Computed values

* amorphous In-Ga oxide (In:Ga = 2:1), O atom (bonded to 2 In and 1 Ga; 3.27 Å from the defect) (the higher in coupling of 2 such) at an O vacancy holding one H (charge -1; as H on metal; the missing O was bonded to 1 In and 2 Ga; nearest metals In at 1.7 Å, Ga at 1.9 Å, Ga at 2.4 Å, In at 3.2 Å and Ga at 3.4 Å): DFT-r2SCAN (remark: such values missed their lab check; a learned potential made the glass; it may ionize in a larger cell; metals trap two of the electrons, and in HSE06 such forms are almost never as stable as charge +1) ¹⁷O quadrupole coupling constant (C_Q) 5.26 MHz, η (EFG) 0.08
* decomposition of surface-bound RhF6 to surface-bound RhF5 and F on Rh(111) with 11.9 coadsorbed Al atoms per nm², cell cross-section 1.01 nm^2: harmonic transition-state theory on RPBE//rev-vdW-DF2 (remark: it may split as it lands; the search may have missed a lower arrangement of the layer; may be too fast, as any rise to the separated fragments isn't counted; further bonds break past the saddle) base-10 logarithm of the forward reaction rate constant in s⁻¹ at 200 °C 11.8, base-10 logarithm of the forward reaction rate constant in s⁻¹ at 300 °C 11.9, base-10 logarithm of the forward reaction rate constant in s⁻¹ at 400 °C 12.0
* 4H-carborundum, Ni substitutional on Si (NiSi), hexagonal Si position in the 4H lattice, charge q = -2, 2 unpaired e⁻, free-carrier scattering omitted, directional avg.: PBEsol (partly with r2SCAN force constants) + T-matrix and Boltzmann transport (remark: the same calculation in r2SCAN missed its lab check on dopants that give free carriers; the defect's scattering is probably a little low; leaves out scattering by the defect's spin or reorientation; from a small supercell, whose images affect the defect strongly; the force constants are rough; sensitive to a small gap between the defect's levels) defect concentration for a 10% reduction in lattice thermal conductivity at 300 K 5.3e+17 cm⁻³, defect concentration for a 50% reduction in lattice thermal conductivity at 300 K 1.1e+19 cm⁻³
* amorphous multicomponent oxide with In, Ga and Zn cations in a mole ratio of 3:1:1, O atom (bonded to 3 In and 1 Zn at 1.91 to 2.46 Å), undefected host, quenched structure no. 6: DFT-r2SCAN (remark: such values missed their lab check; a learned potential made the glass; the sign means little, as η is near 1) ¹⁷O quadrupole coupling constant (C_Q) -3.10 MHz, η (EFG) 1
* vacant N site near the interface of Si3N4 on both polar faces of Al0.25Ga0.75N, 5.0 Å deep in a-Si3N4 beyond interface no. 1 (metal-polar Al0.25Ga0.75N(0001)), site bound to 3 Si: DFT-HSE06 (remark: one site in one model; includes a wider rearrangement of the stack; this method missed its lab check; includes rebonding) position of the vertical 0 → -1 level above the top of the valence band of Al0.25Ga0.75N 4.37 eV, E_relax after vertical transition (0 → -1) 1.16 eV, position of the vertical -1 → 0 level above the top of the valence band of Al0.25Ga0.75N 0.80 eV, E_relax after vertical transition (-1 → 0) 2.41 eV, ΔQ = (Σ m_i ΔR_i²)^½ between charge states 0 and -1 9.1 amu^½ Å
* amorphous multicomponent oxide with In, Ga and Zn cations in a mole ratio of 2:1:3, Zn atom (bonded to 5 O; 3.37 Å from the defect) at an O vacancy holding one H (charge +1; as H on metal; the missing O was bonded to 1 In, 1 Ga and 2 Zn; nearest metals Zn at 1.8 Å, Zn at 1.9 Å, In at 2.2 Å, Ga at 2.3 Å and Zn at 3.4 Å): DFT-r2SCAN (remark: not checked against measurements; a learned potential made the glass; without the cell's charged background, about 0.2 eV higher per unit of positive charge; with the core hole its sign may differ) initial-state Zn 1s core-level binding energy shift relative to the Zn average in the defect-free film -0.19 eV, defect-induced initial-state shift in the Zn 1s binding energy of the same atom 0.09 eV
* monocation [Rh(C2O4)(H2O)4]⁺ in water solution, octahedral, singlet, ligand bound by 2 carboxyl O; ligand, in any protonation state: oxalate: ωB97M-V/SMD//B3LYP-D4 with 12 explicit outer waters total IAO charge on the outer water molecules 0.58 e
* InN (indium mononitride), Pd at an interstitial site (Pd_i), μ_Pd − μ_Pd(elemental) = -1.53 eV: r2SCAN with HSE06 band edges (remark: an unsure finite-size correction; a lower state may be missing; not checked against measurements) ΔE_f(q = +2) with the Fermi energy at the VBM 3.66 eV, ΔE_f(q = +1) with the Fermi energy at the VBM 4.11 eV, defect formation energy E^f for a mid-gap Fermi level 4.34 eV
* P grain-boundary diffusion in the (11-23)[1-100] symmetric tilt GB of HCP Ru: RPBE (remark: the same calculation in r2SCAN missed its lab check) total activation energy for diffusion along [1-100] 0.87 eV, total activation energy for diffusion along [11-2-2] 1.74 eV, change in diffusion activation energy from bulk to boundary (direction of lowest activation energy) -2.49 eV, effective boundary activation energy with segregation, Q_gb + E_seg, minus the bulk activation energy (lowest-Q direction) -4.09 eV
* the gas-phase dissociative ionization e⁻ + ScH(OiPr)2 → Sc(OiPr)2 + H⁺ + 2 e⁻: r2SCAN-D4//ωB97X-D3(BJ) (remark: not checked against measurements) thermochemical reaction threshold ΔE(0 K) 16.55 eV
* hexagonal MoP (molybdenum monophosphide) [P-6m2, no. 187], C bound to the P vacancy, vacancy creation plus C insertion beside 6 Mo, CH4 dissociating to supply C and give off H2, removed P at the pure element's chemical potential: RPBE on rescaled r2SCAN geometries (remark: not checked against measurements) energy of solution ΔE_sol (ZPE not included) 3.58 eV, energy of solution corrected for zero-point vibrations using r2SCAN frequencies 3.00 eV
* B in-diffusion saddle point for the Si termination of NbSi2(10-12), 1.0 B atoms per nm², between the lowest-energy site up to 2.15 Å below the surface and the lowest-energy site 2.15–4.3 Å below it: rev-vdW-DF2 (remark: the saddle leads to a state with a displaced host atom) signed vertical distance of B above the clean slab's top atoms -1.43 Å, shortest B–Si distance 1.94 Å, shortest B–Nb distance 2.28 Å, B Bader charge -1.51 e
* zb-GaN:Ca,Nb with Ca on 25% and Nb on 12.5% of cation sites, fully relaxed Ga30Ca12Nb6N48 supercell, one special quasi-random structure: DFT-r2SCAN (remark: not checked against measurements) energy referenced to the wurtzite polymorph 38.8 meV per formula unit
* cubic yttrium sesquioxide [Ia-3, no. 206], V_O-mediated F_O diffusion, path: the lowest for long-range travel, charge +3: DFT-HSE06 (remark: the pair may not be bound; a rival form or path lies close; not checked against measurements) migration volume (positive if pressure raises the barrier) 3.3 Å^3, dE_m/dε for in-plane biaxial strain, (001) plane (ε > 0 in tension, min. over orientations) -122 meV/%, dE_m/dε for in-plane biaxial strain, (001) plane (ε > 0 in tension, max. over orientations) 41 meV/%, minimum strain derivative of the migration barrier over orientations, uniaxial stress along [110] (tensile strain positive) -56 meV/%, highest change in migration barrier per unit tensile strain over all orientations, uniaxial stress along [110] 18 meV/%
* amorphous indium-gallium oxide (3:1 In:Ga), In atom (bonded to 6 O; 3.85 Å from the defect) at interstitial H (charge +1; as a hydroxyl; nearest metals In at 2.4 Å, In at 2.4 Å, In at 2.8 Å, In at 2.9 Å and In at 2.9 Å): DFT-r2SCAN (remark: such values missed their lab check, which had only other elements; a learned potential made the glass) QCC C_Q for In-115 -127 MHz, η (EFG) 0.79
* NH2- and NH-covered beta-phase Si3N4(10-10) (4.5 and 4.5 per nm², respectively), C atom (bonded to 3 H and Al; C-Al 2.01 Å; one of 2 alike) of intact adsorbed AlMe3, adsorbed at a surface density of 0.76 × 10¹⁴ per cm²: HSE06 ΔSCF on r2SCAN+rVV10 geometries (remark: its lab check passed, but had no case like this) C 1s BE (vs. E_vac of the adsorbate-free surface, one-point calibration to experiment) 287.45 eV
* wurtzite GaN [P63mc], Sc on Ga's site next to interstitial F, net spin 1 μB at charge 0 and 0 μB at charge -1: DD-r2SCAN (remark: one charge is never the lowest (negative U); from an extrapolated curve; such barriers missed their lab check, and real ones can be far lower) Marcus-theory energy barrier to electron capture, initial charge 0 0.29 eV, classical barrier to hole trapping by the defect in charge state -1, from configuration-coordinate curves 0.05 eV, Marcus barrier for valence-band hole capture by the -1 charge state 0.10 eV
* added oxygen atom in amorphous Pd80Si20, mean across supercells, quantum tunneling not included: RPBE + harmonic transition-state theory on rescaled r2SCAN geometries and vibrations (remark: not checked against measurements; for H in metallic glasses such barriers are mostly above the measured ones; a learned potential made the glass; may be off by several orders of magnitude) base-10 logarithm of the diffusivity in m²/s at 25 °C -28.9, base-10 logarithm of the diffusivity in m²/s at 100 °C -24.5, base-10 logarithm of the diffusivity in m²/s at 400 °C -16.6
* gas-phase abstraction Cu(P(CH3)3)Cp + Cl → Cu(P(CH2)(CH3)2)Cp + HCl: ωB97X-D3(BJ) C–H interatomic distance for the bond that reacts in the first reactant 1.10 Å, Mayer bond order (MBO) of the reactive C–H bond in the first reactant 0.94, atomic charge of Cu in the first reactant from Hirshfeld population analysis 0.28 e, Hirshfeld atomic charge of the carbon at the reaction centre in the first reactant -0.17 e
* transition state for diffusion of S into the Si-terminated hexagonal MoSi2(10-11) surface, 1.4 S/nm², most stable surface site ↔ most stable subsurface site within the top 2.15 Å: rev-vdW-DF2 (remark: the saddle leads to a state with a displaced host atom) maximum host-atom displacement 1.69 Å, elastic strain energy stored in the host lattice 3.79 eV
* Mo diffusion along the Σ9 (114)[1-10] symmetric tilt grain boundary in bcc W: DFT-PBEsol (remark: the same calculation in r2SCAN missed its lab check) migration energy of the substitutional molybdenum–tungsten vacancy complex along [1-10] 1.89 eV, migration energy of the substitutional molybdenum–tungsten vacancy complex along [22-1] 1.89 eV, Mo interstitial/interstitialcy migration energy, [1-10] direction 0.91 eV, Mo interstitial/interstitialcy migration energy, [22-1] direction 1.52 eV
* rhombohedral ZnInGaO4 (IGZO) [R3m, no. 160], Sb substitutional on In (SbIn), ordered model, q = +2, n_def = 1×10²⁰ cm⁻³, without phonon-carrier scattering: PBEsol (partly with r2SCAN force constants) + T-matrix and Boltzmann transport (remark: the same calculation in r2SCAN missed its lab check on dopants that give free carriers; the defect's scattering is probably a little low; the real, disordered material conducts heat much less well) ⟨τ_ph-def⁻¹⟩ at 0.5 THz 0.016 ns⁻¹, ⟨τ_ph-def⁻¹⟩ at 1 THz 0.22 ns⁻¹, ⟨τ_ph-def⁻¹⟩ at 1.5 THz 1.0 ns⁻¹, ⟨τ_ph-def⁻¹⟩ at 2 THz 3.8 ns⁻¹
* adsorbed SiH3SiH2 on the Ni-terminated δ-phase Ni2Si(100) slab (lattice parameters b < a < c) with a preadsorbed Si coverage of 13.4 nm⁻², cell cross-section 1.05 nm^2: rev-vdW-DF2 (remark: the surface itself rearranges) net adsorbate charge (Bader partitioning of the electron density) 0.07 e, adsorption-induced work function change -0.28 eV, wavenumber of the stiffest harmonic adsorbate mode 2151 1/cm
* wurtzite-phase ZnO(10-10) carrying 3.0 terminal OH/nm², 3.0 bridging OH/nm² and 3.0 H2O/nm², reaction O-H* + WF6 → O-WF5* + HF (first ligand exchange), periodic surface cell, 1.34 nm²: r2SCAN+rVV10 (remark: other bonds change too) ZPE(TS) − ZPE(adsorbed state) -0.04 eV, ZPE contribution to the saddle-point energy relative to the separated reactants 0.01 eV, zero-point correction to E_ads before reaction 0.05 eV, zero-point vibrational contribution to the energy of reaction, from isolated reactants to isolated products -0.10 eV